At the optB88-vdW//r2SCAN+rVV10 level, the reaction SiH3(nBu) → SiH2(nBu)* + H* (with one of the surface's OH pulled off it and onto the Si in the product's settled form, so that the unit has no bond to the surface; SiH3(nBu) = butylsilane) on amorphous HfO2 with 6.7 OH per nm² (1.19 nm² cell) (remark: r2SCAN+rVV10 missed its lab check on barriers; one patch of a glass that a learned potential made) shows an ETS − EIS, with the adsorbed state as initial state (IS) of 1.10 eV and a ΔETS (vs. separated reactants) of 0.14 eV.
At the rev-vdW-DF2//r2SCAN+rVV10 level, the reaction F* + MoOCl4 → Cl* + MoOFCl3 on TiN(111), with a full layer of F in the places of the next N (0.93 nm² cell) (remark: r2SCAN+rVV10 missed its lab check on barriers; a lower path may exist; a structure isn't fully relaxed; includes a rearrangement of the surface; its electronic state is in doubt; other bonds change too; the path was followed in a higher electronic state; the saddle may be that of another motion) shows an ETS − EIS, with the adsorbed state as initial state (IS) of 0.43 eV.
According to HSE06-D3(BJ)//r2SCAN+rVV10, the reaction C4H7O2* + H2 → nPrCOOH + H* at a full inhibitor layer of butanoic acid (bound by nPrCOOH + OH* → C4H7O2* + H2O; 3.4 per nm²) on a-SiO2 slab with 4.1 surface OH per nm² (1.45 nm² of surface per supercell) (remark: r2SCAN+rVV10 missed its lab check on layers' densities and losses; a lower path may exist; one patch of a glass that a learned potential made; the saddle covers only part of the step; the slab has a lower form) has an ETS − EIS, with the adsorbed state as initial state (IS) of 1.51 eV and a ΔETS (vs. separated reactants) of 1.39 eV.
According to HSE06-D3(BJ)//r2SCAN+rVV10, the reaction MoCl5 → MoCl4(Cl)* + Cl* (in which the surface's Si-Cl bond parts, with what it took from the surface in brackets) on β-Si3N4(0001) (surface coverage per nm²: 6.0 Cl, 6.0 NH) (1.50 nm² of surface per supercell) (remark: r2SCAN+rVV10 missed its lab check on barriers) has an ETS − EIS, with the adsorbed state as initial state (IS) of 1.84 eV and a ΔETS (vs. separated reactants) of 1.32 eV.